DFT results

the third transition state in the aqueous oxidation of the Al-Sb bond of Al(OH)2(H2O)-SbH2 (a cluster model of AlSb) by H2O2 (3 further explicit waters, etchant at 1 mol/L, multistep oxidation; at this point: Sb-O forms, Al-Sb breaks, O-O breaks and H transfer) was studied in ωB97M-V/SMD//B3LYP-D4, where its Wiberg bond index of the Al–Sb bond to the leaving group equals 0.61, its q_IAO(central Al) equals 1.29 e and its intrinsic atomic orbital (IAO) charge of the departing antimony equals -0.13 e. Interstitial Ru (Ruᵢ) diffusion in ferroelectric orthorhombic hafnium oxide (path: the lowest for long-range travel along one line, charge +1) was studied in r²SCAN (remark: a rival form or path lies close; a loosely converged saddle; not checked against measurements), where its pressure derivative of the migration barrier, dE_m/dP equals 1.5 Å³.